DFT results

## AlMe2Cl adsorbed on bare monoclinic HfO2(-111), molecular adsorption, coverage 0.76 nm⁻²
RPBE-D3//r²SCAN+rVV10 results
remark: not checked against measurements
adsorption energy referenced to ½ [Me2AlCl]2: -1.74 eV

## H-terminated GaP(001)-(2×2), reaction InCH3(g) → InCH3* (adsorption of a growth species), one H on each dimer, 1.18 nm² cell
RPBE//r²SCAN+rVV10 results
remark: not checked against measurements
adsorption energy (negative if bound): -0.12 eV

## AlCl3 adsorbed on α-cristobalite SiO2(101) with 2.4 OSiMe3 and 2.4 OH per nm², coverage 0.61 per nm², intact
r²SCAN+rVV10 results
remark: not checked against measurements; distant slab atoms move, so it may depend on the cell's size; one of several forms of this termination
adsorption energy relative to ½ Al2Cl6: -0.87 eV

## AlMe3 adsorbed on a free monolayer of WSe2, molecular adsorption, coverage 0.66 nm⁻²
HSE06-D3//r²SCAN+rVV10 results
remark: not checked against measurements
E(adsorbate/surface) − E(surface) − ½E(Al2Me6): -0.30 eV

## atomic Cl on the Al-terminated θ-CuAl2(001) surface, 1.4 Cl atoms/nm², most stable site
BEEF-vdW on rescaled rev-vdW-DF2 geometries results
remark: the same calculation in rev-vdW-DF2 missed its lab check on pure metals
adsorption energy (Cl taken from gaseous HCl minus ½ H2, negative if exothermic): -1.56 eV

## one He atom on free-standing monolayer h-BN with a ten-atom hole (two fused rings) whose 8 rim atoms each carry one H, the relaxed defect's two sides differ, and one is called the upper
RPBE-D3(0) on r²SCAN+rVV10 geometries results
remark: r2SCAN+rVV10 missed its lab check on the few such cases measured
adsorption energy (in its physisorption well on the upper side, negative if bound): -0.042 eV

## BH3 adsorbed on the fluorinated α-Al2O3(0001) surface with a bridging F density of 15.3 nm⁻², molecular adsorption, coverage 0.73 nm⁻²
ωB97M-V//r²SCAN+rVV10 results
remark: not checked against measurements
adsorption energy relative to ½ B2H6: 0.76 eV

## F/Ir(111), lowest-energy site at a coverage of 1.7 F/nm²
RPBE on rescaled rev-vdW-DF2 geometries results
remark: the same calculation in rev-vdW-DF2 missed its lab check on pure metals
adsorption energy (F taken from gaseous HF minus ½ H2, negative if exothermic): 0.43 eV

## AlMe2Cl adsorbed on Si(100)-(2×1), with one OH and one H on each dimer, and every OH on the same side of the row, molecular adsorption, coverage 0.85 nm⁻²
ωB97M-V//r²SCAN+rVV10 results
remark: not checked against measurements
adsorption energy referenced to ½ [Me2AlCl]2: -0.98 eV

## atomic N on the Cu(100) surface, 1.7 N atoms/nm², most stable site
BEEF-vdW on rescaled rev-vdW-DF2 geometries results
remark: the same calculation in rev-vdW-DF2 missed its lab check on pure metals
Ead of N with μ_N = E(NH3) − (3/2) E(H2) (gas-phase molecules, negative if exothermic): 1.65 eV

## AlCl3 adsorbed on Ge(110)-(1×1)-H with monolayer H termination of the top Ge atoms, molecular adsorption, coverage 0.74 nm⁻²
ωB97M-V//r²SCAN+rVV10 results
remark: not checked against measurements
adsorption energy relative to ½ Al2Cl6: -0.06 eV

## H-terminated GaN(000-1), reaction GaCH3(g) → GaCH3* (adsorption of a growth species), H on 3 of every 4 surface atoms, 1.05 nm² slab cell
HSE06-D3(BJ)//r²SCAN+rVV10 results
remark: not checked against measurements
ΔE_ads (negative when energetically favorable): -1.42 eV

## H/Al(111), lowest-energy site at a coverage of 2.0 H/nm²
BEEF-vdW on rescaled rev-vdW-DF2 geometries results
remark: the same calculation in rev-vdW-DF2 missed its lab check on pure metals
H binding energy on the surface relative to half a gas-phase H2 molecule (negative if exothermic): 0.35 eV

## C adatom on the mixed Co/Si-terminated CoSi(100) surface, lowest-energy site at a coverage of 1.3 C/nm²
RPBE on rescaled rev-vdW-DF2 geometries results
remark: the same calculation in rev-vdW-DF2 missed its lab check on pure metals; the clean slab may be magnetic
reaction energy ΔE for CH4(g) + * → C* + 2 H2(g) (negative if exothermic): 3.01 eV

## AlMe3 adsorbed on fluorinated bixbyite In2O3(111), with 3.4 bridging F per nm², coverage 0.56 per nm², intact
ωB97M-V//r²SCAN+rVV10 results
remark: not checked against measurements; at best metastable, as a reacted form is lower in r2SCAN+rVV10
E(adsorbate/surface) − E(surface) − ½E(Al2Me6): -1.57 eV

## AlMe2Cl adsorbed on amorphous Ta2O5 with 4.7 OH per nm², coverage 0.79 per nm², intact
r²SCAN+rVV10 results
remark: not checked against measurements; one small patch, and a learned potential made the glass; the surface is metastable, as it has a lower form
adsorption energy referenced to ½ [Me2AlCl]2: -1.42 eV